First-principles data

compound	symmetry	method	result
MnRh4CuIn2	P4/mmm, #123	DFT-r2SCAN	largest magnetic moment from the spin density integrated over an atomic sphere 4.00 Bohr magnetons
Na2Cu2(P2O7)F2	C2/c, #15	r2SCAN+U	largest magnetic moment from the spin density integrated over an atomic sphere 0.76 Bohr magnetons; energy of the lowest competing magnetic order relative to the lowest altermagnetic order -0.4 meV per magnetic atom
ordered K1.5Li0.5PaS3	C2/m, #12	r2SCAN+rVV10	largest magnetic moment from the spin density integrated over an atomic sphere 0.92 Bohr magnetons
Ce2PdIn8	P4/mmm, #123	DFT-r2SCAN	largest magnetic moment from the spin density integrated over an atomic sphere 0.97 Bohr magnetons
MnUSe3	Cmcm, #63	DFT-r2SCAN	largest magnetic moment from the spin density integrated over an atomic sphere 4.29 Bohr magnetons; average spin splitting in the highest 1 eV of occupied states 0.021 eV; splitting between spin-up and spin-down bands averaged over the bottom 1 eV of empty states 0.007 eV; energy of the lowest competing magnetic order relative to the lowest altermagnetic order 0.6 meV per magnetic atom
Fe2TiGa	P4/mmm, #123	DFT-r2SCAN	largest magnetic moment from the spin density integrated over an atomic sphere 2.30 Bohr magnetons
Cr2MnRuN	Amm2	DFT-r2SCAN	largest magnetic moment from the spin density integrated over an atomic sphere 2.94 Bohr magnetons
K2Ce2PuSe6	C2/m	r2SCAN+rVV10	largest magnetic moment from the spin density integrated over an atomic sphere 4.60 Bohr magnetons
Ti4Nb2In3	C2/m, #12	DFT-r2SCAN	largest magnetic moment from the spin density integrated over an atomic sphere 0.96 Bohr magnetons
Nb4MnPt5	P4/mmm, #123	DFT-r2SCAN	largest magnetic moment from the spin density integrated over an atomic sphere 4.05 Bohr magnetons
half-Heusler UNiSn	-	DFT-r2SCAN	largest magnetic moment from the spin density integrated over an atomic sphere 1.94 Bohr magnetons
Cs2CuPdCl6	I4/mmm, #139	r2SCAN+U+rVV10	largest magnetic moment from the spin density integrated over an atomic sphere 0.36 Bohr magnetons